| formula | system | functional | Hirshfeld charge q_Rh in reactant 1 [e] | P–H interatomic distance for the bond undergoing reaction in the second reactant [angstrom] | MBO(P–H) for the reacting bond in the second reactant | Hirshfeld charge of the phosphorus atom in the second reactant [e] |
|---|---|---|---|---|---|---|
| gas-phase formation of RhH(acac)(PH2)(CO) from Rh(acac)(CO) and PH3 via oxidative addition | acac: acetylacetonate | ωB97X-D3(BJ) | 0.26 | 1.42 | 0.98 | 0.02 |